Computed values

LAK with a full core hole on r2SCAN geometries predicts that an O atom (neighbours Zn at 1.99 Å (which has 4 O), In at 2.04 Å (4 O), In at 2.10 Å (5 O); 2.31 Å from the defect) at an O vacancy (charge +2; the missing O was bonded to 2 In, 1 Ga and 1 Zn; nearest metals In at 2.3 Å, Zn at 2.4 Å, In at 2.4 Å, Ga at 2.7 Å and Zn at 3.2 Å) in amorphous InGaZnO₄ cooled from the melt at 3 K/ps (1 eV broadening applied, energy calibrant: measured ZnO peak) (remark: such values missed their lab check; a learned potential made the glass) has an oxygen K-edge photoabsorption onset (defined by σ reaching 0.25 Mb) of 530.24 eV, a center of mass of the O K-edge XAS spectrum between 528 and 548 eV of 537.98 eV, an energy position of peak 1 of 5 in the O K-edge X-ray absorption near-edge structure of 530.5 eV, an E_peak (O K-edge XAS, 2nd of 5 peaks) of 532.5 eV, a photon energy at the 3rd of 5 O K-edge absorption maxima of 535.1 eV and an O K-edge NEXAFS peak position (4th of 5) of 540.8 eV.
r2SCAN with a full core hole predicts that an O atom (neighbours Ga at 1.90 Å (which has 6 O), Ga at 1.92 Å (5 O), Zn at 2.09 Å (4 O), Ga at 2.13 Å (6 O)) in a-GaZnO (Ga:Zn = 5:1) (quenched sample no. 7, free of defects, convolved with a 1 eV broadening function, energies calibrated on the observed peak of ZnO) (remark: such values missed their lab check; a learned potential made the glass) has an oxygen K-edge photoabsorption onset (defined by σ reaching 0.25 Mb) of 532.71 eV, a center of mass of the O K-edge XAS spectrum between 528 and 548 eV of 539.12 eV, an energy position of peak 1 of 2 in the O K-edge X-ray absorption near-edge structure of 534.7 eV and an E_peak (O K-edge XAS, 2nd of 2 peaks) of 540.0 eV.
r2SCAN with a full core hole gives an O atom (neighbours Ga at 1.85 Å (which has 4 O), Ga at 1.88 Å (4 O), Ga at 1.89 Å (5 O); 3.83 Å from the defect) at an O vacancy (charge +2; the missing O was bonded to 1 In and 2 Ga; nearest metals Ga at 2.1 Å, In at 2.1 Å, Ga at 2.6 Å, Ga at 3.0 Å and In at 3.5 Å) in amorphous InGaZnO_x (In/Ga/Zn molar ratio 1/4/1) (1 eV broadening applied, energy calibrant: measured ZnO peak) (remark: such values missed their lab check; a learned potential made the glass) an oxygen K-edge photoabsorption onset (defined by σ reaching 0.25 Mb) of 533.05 eV, a center of mass of the O K-edge XAS spectrum between 528 and 548 eV of 539.07 eV, an energy position of peak 1 of 3 in the O K-edge X-ray absorption near-edge structure of 535.1 eV, an E_peak (O K-edge XAS, 2nd of 3 peaks) of 538.6 eV and a photon energy at the 3rd of 3 O K-edge absorption maxima of 543.3 eV.
LAK with a full core hole on r2SCAN geometries gives an O atom (of a hydroxyl; neighbours Ga at 1.87 Å (which has 4 O), Ga at 2.06 Å (5 O); H at 0.972 Å; 0.97 Å from the defect) at interstitial H (charge +1; as a hydroxyl; nearest metals Ga at 2.4 Å, Ga at 2.5 Å, Ga at 2.6 Å, Ga at 2.8 Å and Ga at 3.1 Å) in a-InGaO (In:Ga = 1:5) (1 eV broadening applied, energy calibrant: measured ZnO peak) (remark: such values missed their lab check; a learned potential made the glass; includes a lasting rearrangement of the glass) an oxygen K-edge photoabsorption onset (defined by σ reaching 0.25 Mb) of 534.18 eV, a center of mass of the O K-edge XAS spectrum between 528 and 548 eV of 539.58 eV, an energy position of peak 1 of 2 in the O K-edge X-ray absorption near-edge structure of 537.0 eV and an E_peak (O K-edge XAS, 2nd of 2 peaks) of 547.1 eV.
LAK with a full core hole on r2SCAN geometries predicts that an O atom (neighbours In at 2.05 Å (which has 4 O), In at 2.14 Å (6 O), In at 2.22 Å (6 O), In at 2.51 Å (6 O)) in a-InGaO (In:Ga = 3:1) (quenched sample no. 7, free of defects, convolved with a 1 eV broadening function, energies calibrated on the observed peak of ZnO) (remark: such values missed their lab check; a learned potential made the glass) has an oxygen K-edge photoabsorption onset (defined by σ reaching 0.25 Mb) of 531.48 eV, a center of mass of the O K-edge XAS spectrum between 528 and 548 eV of 537.88 eV, an energy position of peak 1 of 3 in the O K-edge X-ray absorption near-edge structure of 533.9 eV, an E_peak (O K-edge XAS, 2nd of 3 peaks) of 537.1 eV and a photon energy at the 3rd of 3 O K-edge absorption maxima of 541.0 eV.
r2SCAN with half a core hole gives an O atom (neighbours Ga at 1.94 Å (which has 6 O), Ga at 1.97 Å (5 O), In at 2.06 Å (5 O); 2.81 Å from the defect) at an O vacancy (charge 0; the missing O was bonded to 2 In and 1 Ga; nearest metals In at 2.2 Å, In at 2.3 Å, Ga at 2.9 Å, In at 3.0 Å and Zn at 3.4 Å) in amorphous In-Ga-Zn oxide (In:Ga:Zn = 2:3:1) (1 eV broadening, energy scale calibrated to ZnO's measured peak) (remark: such values missed their lab check; a learned potential made the glass; it may ionize in a larger cell) an oxygen K-edge photoabsorption onset (defined by σ reaching 0.25 Mb) of 530.29 eV, a center of mass of the O K-edge XAS spectrum between 528 and 548 eV of 538.93 eV, an energy position of peak 1 of 3 in the O K-edge X-ray absorption near-edge structure of 531.2 eV, an E_peak (O K-edge XAS, 2nd of 3 peaks) of 534.9 eV and a photon energy at the 3rd of 3 O K-edge absorption maxima of 540.6 eV.
r2SCAN with half a core hole gives an O atom (neighbours Ga at 1.83 Å (which has 4 O), Ga at 1.88 Å (4 O), Ga at 1.92 Å (5 O); 2.4 Å from the defect) at an O vacancy (charge 0; the missing O was bonded to 2 In and 2 Ga; nearest metals In at 1.9 Å, Ga at 2.2 Å, In at 2.3 Å, Ga at 2.4 Å and In at 2.9 Å) in amorphous InGaZnO_x (In/Ga/Zn molar ratio 3/2/1) (1 eV broadening applied, energy calibrant: measured ZnO peak) (remark: such values missed their lab check; a learned potential made the glass) an oxygen K-edge photoabsorption onset (defined by σ reaching 0.25 Mb) of 532.82 eV, a center of mass of the O K-edge XAS spectrum between 528 and 548 eV of 539.30 eV, an energy position of peak 1 of 2 in the O K-edge X-ray absorption near-edge structure of 537.8 eV and an E_peak (O K-edge XAS, 2nd of 2 peaks) of 541.3 eV.
r2SCAN with a full core hole predicts that a hydroxyl's O at interstitial H (charge +1) in amorphous InGaZnO_x (In/Ga/Zn molar ratio 10/1/1) (remark: such values missed their lab check; a learned potential made the glass; some sites aren't minima in HSE06; some sites include a lasting rearrangement of the glass) has an O K-edge XAS onset energy averaged over the 13 sites coordinated by 3 In (at a cross section of 0.25 Mb, broadened by 1 eV, aligned to the experimental ZnO peak) of 533.26 eV, a mean O K-edge centroid energy for 28 sites (528–548 eV window, 1 eV broadening, calibrated against the experimental ZnO peak) of 539.29 eV, a normalized first moment of the O K-edge XAS over 528–548 eV (1 eV broadening, energy axis aligned to the experimental ZnO peak, lowest of 28 sites) of 538.80 eV, an O K-edge XANES centroid energy (max. of 28 sites, range 528–548 eV, broadening 1 eV, calibrated to the expt. ZnO peak) of 539.94 eV, an O K-edge centroid scatter (1σ, 28 sites) of 0.30 eV and a centroid of the O K-edge X-ray absorption spectrum between 528 and 548 eV, broadened by 1 eV, aligned to the experimental peak of ZnO and averaged over the 6 sites where O is coordinated by 2 In of 539.21 eV.
LAK with a full core hole on r2SCAN geometries predicts that an O atom (neighbours Ga at 1.82 Å (which has 4 O), In at 2.07 Å (5 O), In at 2.17 Å (5 O)) in amorphous In-Ga-Zn oxide (In:Ga:Zn = 2:1:1) (defect-free, quenched sample 5, 1 eV broadening, energy scale calibrated to ZnO's measured peak) (remark: such values missed their lab check; a learned potential made the glass) has an oxygen K-edge photoabsorption onset (defined by σ reaching 0.25 Mb) of 532.09 eV, a center of mass of the O K-edge XAS spectrum between 528 and 548 eV of 538.55 eV, an energy position of peak 1 of 2 in the O K-edge X-ray absorption near-edge structure of 536.2 eV and an E_peak (O K-edge XAS, 2nd of 2 peaks) of 546.8 eV.
r2SCAN with a full core hole predicts that an O atom (neighbours Zn at 1.98 Å (which has 4 O), In at 2.15 Å (5 O), In at 2.21 Å (6 O), In at 2.22 Å (5 O)) in a-InZnO (In:Zn = 2:1) (quenched sample no. 8, free of defects, convolved with a 1 eV broadening function, energies calibrated on the observed peak of ZnO) (remark: such values missed their lab check; a learned potential made the glass) has an oxygen K-edge photoabsorption onset (defined by σ reaching 0.25 Mb) of 531.82 eV, a center of mass of the O K-edge XAS spectrum between 528 and 548 eV of 538.12 eV, an energy position of peak 1 of 2 in the O K-edge X-ray absorption near-edge structure of 533.9 eV and an E_peak (O K-edge XAS, 2nd of 2 peaks) of 537.4 eV.
r2SCAN with a full core hole predicts that an O atom (neighbours Ga at 1.84 Å (which has 5 O), Ga at 1.86 Å (4 O), Ga at 1.96 Å (3 O); 2.85 Å from the defect) at an O vacancy (charge 0; the missing O was bonded to 3 Ga; nearest metals Ga at 1.5 Å, Ga at 1.9 Å, Ga at 2.2 Å, Ga at 3.1 Å and Zn at 3.4 Å) in a-GaZnO (Ga:Zn = 2:1) (1 eV broadening applied, energy calibrant: measured ZnO peak) (remark: such values missed their lab check; a learned potential made the glass; includes a lasting rearrangement of the glass) has an oxygen K-edge photoabsorption onset (defined by σ reaching 0.25 Mb) of 532.84 eV, a center of mass of the O K-edge XAS spectrum between 528 and 548 eV of 538.77 eV, an energy position of peak 1 of 3 in the O K-edge X-ray absorption near-edge structure of 535.5 eV, an E_peak (O K-edge XAS, 2nd of 3 peaks) of 538.6 eV and a photon energy at the 3rd of 3 O K-edge absorption maxima of 544.3 eV.
r2SCAN with half a core hole gives an O atom (neighbours Zn at 1.92 Å (which has 4 O), Zn at 1.94 Å (4 O), In at 2.09 Å (5 O), Zn at 2.10 Å (5 O)) in a-InZnO (In:Zn = 1:2) (quenched sample no. 4, free of defects, convolved with a 1 eV broadening function, energies calibrated on the observed peak of ZnO) (remark: such values missed their lab check; a learned potential made the glass) an oxygen K-edge photoabsorption onset (defined by σ reaching 0.25 Mb) of 532.13 eV, a center of mass of the O K-edge XAS spectrum between 528 and 548 eV of 539.06 eV, an energy position of peak 1 of 3 in the O K-edge X-ray absorption near-edge structure of 535.2 eV, an E_peak (O K-edge XAS, 2nd of 3 peaks) of 540.7 eV and a photon energy at the 3rd of 3 O K-edge absorption maxima of 546.4 eV.
r2SCAN with half a core hole gives an O atom (of a hydroxyl; neighbours Zn at 1.98 Å (which has 4 O), In at 2.17 Å (5 O), In at 2.58 Å (5 O); H at 0.982 Å; 0.98 Å from the defect) at interstitial H (charge +1; as a hydroxyl; nearest metals Zn at 2.5 Å, In at 2.6 Å, In at 2.9 Å, In at 3.1 Å and Ga at 3.2 Å) in amorphous InGaZnO_x (In/Ga/Zn molar ratio 4/2/3) (1 eV broadening applied, energy calibrant: measured ZnO peak) (remark: such values missed their lab check; a learned potential made the glass) an oxygen K-edge photoabsorption onset (defined by σ reaching 0.25 Mb) of 533.29 eV, a center of mass of the O K-edge XAS spectrum between 528 and 548 eV of 539.88 eV and an O K-edge NEXAFS peak energy (sole peak) of 539.1 eV.
LAK with a full core hole on r2SCAN geometries predicts that an O atom (neighbours In at 2.05 Å (which has 6 O), In at 2.05 Å (5 O), In at 2.15 Å (6 O)) in a-In₂O₃ (quenched sample no. 6, free of defects, convolved with a 1 eV broadening function, energies calibrated on the observed peak of ZnO) (remark: such values missed their lab check; a learned potential made the glass) has an oxygen K-edge photoabsorption onset (defined by σ reaching 0.25 Mb) of 531.09 eV, a center of mass of the O K-edge XAS spectrum between 528 and 548 eV of 538.23 eV, an energy position of peak 1 of 3 in the O K-edge X-ray absorption near-edge structure of 533.3 eV, an E_peak (O K-edge XAS, 2nd of 3 peaks) of 537.5 eV and a photon energy at the 3rd of 3 O K-edge absorption maxima of 542.6 eV.
r2SCAN with a full core hole gives an O atom (neighbours Zn at 1.90 Å (which has 4 O), Zn at 1.93 Å (4 O), Zn at 1.98 Å (4 O), Zn at 2.08 Å (4 O)) in a-GaZnO (Ga:Zn = 1:2) (defect-free melt-quenched model 7, after rearrangement to a lower-energy configuration, 1 eV broadening, energies calibrated against the measured peak of ZnO) (remark: such values missed their lab check; a learned potential made the glass) an oxygen K-edge photoabsorption onset (defined by σ reaching 0.25 Mb) of 531.99 eV, a center of mass of the O K-edge XAS spectrum between 528 and 548 eV of 538.88 eV, an energy position of peak 1 of 4 in the O K-edge X-ray absorption near-edge structure of 534.5 eV, an E_peak (O K-edge XAS, 2nd of 4 peaks) of 536.8 eV, a photon energy at the 3rd of 4 O K-edge absorption maxima of 544.4 eV and an O K-edge NEXAFS peak position (4th of 4) of 547.0 eV.
LAK with a full core hole on r2SCAN geometries predicts that an O atom (neighbours Ga at 1.85 Å (which has 5 O), Ga at 1.96 Å (5 O), In at 2.08 Å (5 O)) in a-InGaO (In:Ga = 2:1) (quenched sample no. 5, free of defects, convolved with a 1 eV broadening function, energies calibrated on the observed peak of ZnO) (remark: such values missed their lab check; a learned potential made the glass) has an oxygen K-edge photoabsorption onset (defined by σ reaching 0.25 Mb) of 532.17 eV, a center of mass of the O K-edge XAS spectrum between 528 and 548 eV of 538.95 eV, an energy position of peak 1 of 2 in the O K-edge X-ray absorption near-edge structure of 534.8 eV and an E_peak (O K-edge XAS, 2nd of 2 peaks) of 540.4 eV.
r2SCAN with a full core hole gives an O atom (neighbours Ga at 1.84 Å (which has 5 O), Zn at 1.99 Å (5 O), Zn at 2.06 Å (5 O), In at 2.11 Å (5 O)) in amorphous InGaZnO_x (In/Ga/Zn molar ratio 5/1/6) (quenched sample no. 5, free of defects, convolved with a 1 eV broadening function, energies calibrated on the observed peak of ZnO) (remark: such values missed their lab check; a learned potential made the glass) an oxygen K-edge photoabsorption onset (defined by σ reaching 0.25 Mb) of 532.32 eV, a center of mass of the O K-edge XAS spectrum between 528 and 548 eV of 538.98 eV, an energy position of peak 1 of 3 in the O K-edge X-ray absorption near-edge structure of 535.8 eV, an E_peak (O K-edge XAS, 2nd of 3 peaks) of 540.5 eV and a photon energy at the 3rd of 3 O K-edge absorption maxima of 542.5 eV.
LAK with a full core hole on r2SCAN geometries gives an O atom (neighbours Zn at 1.96 Å (which has 3 O), Ga at 1.97 Å (5 O), In at 2.26 Å (6 O), In at 2.28 Å (5 O)) in amorphous InGaZnO_x (In/Ga/Zn molar ratio 3/1/1) (quenched sample no. 8, free of defects, convolved with a 1 eV broadening function, energies calibrated on the observed peak of ZnO) (remark: such values missed their lab check; a learned potential made the glass) an oxygen K-edge photoabsorption onset (defined by σ reaching 0.25 Mb) of 531.91 eV, a center of mass of the O K-edge XAS spectrum between 528 and 548 eV of 538.42 eV, an energy position of peak 1 of 2 in the O K-edge X-ray absorption near-edge structure of 533.7 eV and an E_peak (O K-edge XAS, 2nd of 2 peaks) of 539.3 eV.
LAK with a full core hole on r2SCAN geometries gives an O atom (of a hydroxyl; neighbours Ga at 1.87 Å (which has 4 O), Ga at 1.89 Å (5 O); H at 1.016 Å; 1.02 Å from the defect) at interstitial H (charge +1; as a hydroxyl; nearest metals Ga at 2.3 Å, Ga at 2.6 Å, In at 2.7 Å, Ga at 2.8 Å and In at 3.0 Å) in amorphous InGaZnO_x (In/Ga/Zn molar ratio 1/2/1) (1 eV broadening applied, energy calibrant: measured ZnO peak) (remark: such values missed their lab check; a learned potential made the glass) an oxygen K-edge photoabsorption onset (defined by σ reaching 0.25 Mb) of 534.45 eV, a center of mass of the O K-edge XAS spectrum between 528 and 548 eV of 540.02 eV, an energy position of peak 1 of 3 in the O K-edge X-ray absorption near-edge structure of 538.1 eV, an E_peak (O K-edge XAS, 2nd of 3 peaks) of 539.9 eV and a photon energy at the 3rd of 3 O K-edge absorption maxima of 547.3 eV.
r2SCAN with half a core hole predicts that an O atom (neighbours In at 2.14 Å (which has 5 O), In at 2.18 Å (6 O), In at 2.18 Å (6 O), In at 2.37 Å (6 O); 3.35 Å from the defect) at an O vacancy (charge +2; the missing O was bonded to 2 In and 1 Zn; nearest metals Zn at 2.1 Å, In at 2.5 Å, In at 2.5 Å, Zn at 2.6 Å and In at 3.4 Å) in a-InZnO (In:Zn = 5:1) (1 eV broadening applied, energy calibrant: measured ZnO peak) (remark: such values missed their lab check; a learned potential made the glass) has an oxygen K-edge photoabsorption onset (defined by σ reaching 0.25 Mb) of 531.22 eV, a center of mass of the O K-edge XAS spectrum between 528 and 548 eV of 538.33 eV, an energy position of peak 1 of 3 in the O K-edge X-ray absorption near-edge structure of 533.3 eV, an E_peak (O K-edge XAS, 2nd of 3 peaks) of 537.9 eV and a photon energy at the 3rd of 3 O K-edge absorption maxima of 545.9 eV.
r2SCAN with a full core hole gives an O atom (neighbours Zn at 1.94 Å (which has 3 O), Zn at 1.98 Å (4 O), Zn at 2.05 Å (4 O), Zn at 2.25 Å (3 O); 2.91 Å from the defect) at an O vacancy (charge 0; the missing O was bonded to 1 In and 3 Zn; nearest metals Zn at 1.5 Å, Zn at 2.0 Å, Zn at 2.4 Å, In at 2.5 Å and Zn at 3.1 Å) in a-InZnO (In:Zn = 1:5) (1 eV broadening applied, energy calibrant: measured ZnO peak) (remark: such values missed their lab check; a learned potential made the glass) an oxygen K-edge photoabsorption onset (defined by σ reaching 0.25 Mb) of 531.40 eV, a center of mass of the O K-edge XAS spectrum between 528 and 548 eV of 538.20 eV, an energy position of peak 1 of 2 in the O K-edge X-ray absorption near-edge structure of 534.6 eV and an E_peak (O K-edge XAS, 2nd of 2 peaks) of 537.8 eV.
r2SCAN with half a core hole gives an O atom (neighbours Ga at 1.83 Å (which has 4 O), Zn at 1.87 Å (4 O), Zn at 1.91 Å (4 O)) in amorphous Ga-Zn oxide (Ga:Zn = 1:1) (defect-free, quenched sample 3, 1 eV broadening, energy scale calibrated to ZnO's measured peak) (remark: such values missed their lab check; a learned potential made the glass) an oxygen K-edge photoabsorption onset (defined by σ reaching 0.25 Mb) of 532.47 eV, a center of mass of the O K-edge XAS spectrum between 528 and 548 eV of 539.13 eV, an energy position of peak 1 of 3 in the O K-edge X-ray absorption near-edge structure of 535.1 eV, an E_peak (O K-edge XAS, 2nd of 3 peaks) of 541.1 eV and a photon energy at the 3rd of 3 O K-edge absorption maxima of 545.3 eV.
r2SCAN with a full core hole gives an O atom (neighbours Ga at 1.85 Å (which has 4 O), Zn at 2.00 Å (3 O), In at 2.05 Å (5 O), Zn at 2.42 Å (6 O); 2.78 Å from the defect) at an O vacancy (charge 0; the missing O was bonded to 1 In and 2 Zn; nearest metals Zn at 1.7 Å, Zn at 1.8 Å, In at 1.8 Å, In at 3.2 Å and Ga at 3.5 Å) in amorphous InGaZnO_x (In/Ga/Zn molar ratio 3/1/2) (1 eV broadening applied, energy calibrant: measured ZnO peak) (remark: such values missed their lab check; a learned potential made the glass) an oxygen K-edge photoabsorption onset (defined by σ reaching 0.25 Mb) of 531.99 eV, a center of mass of the O K-edge XAS spectrum between 528 and 548 eV of 538.59 eV, an energy position of peak 1 of 5 in the O K-edge X-ray absorption near-edge structure of 533.8 eV, an E_peak (O K-edge XAS, 2nd of 5 peaks) of 535.3 eV, a photon energy at the 3rd of 5 O K-edge absorption maxima of 538.4 eV and an O K-edge NEXAFS peak position (4th of 5) of 541.1 eV.
r2SCAN with a full core hole gives an O atom (neighbours Zn at 2.00 Å (which has 4 O), In at 2.09 Å (5 O), In at 2.10 Å (5 O), Zn at 2.14 Å (5 O)) in amorphous InGaZnO_x (In/Ga/Zn molar ratio 2/1/3) (quenched sample no. 7, free of defects, convolved with a 1 eV broadening function, energies calibrated on the observed peak of ZnO) (remark: such values missed their lab check; a learned potential made the glass) an oxygen K-edge photoabsorption onset (defined by σ reaching 0.25 Mb) of 531.66 eV, a center of mass of the O K-edge XAS spectrum between 528 and 548 eV of 538.38 eV, an energy position of peak 1 of 3 in the O K-edge X-ray absorption near-edge structure of 533.7 eV, an E_peak (O K-edge XAS, 2nd of 3 peaks) of 537.9 eV and a photon energy at the 3rd of 3 O K-edge absorption maxima of 542.2 eV.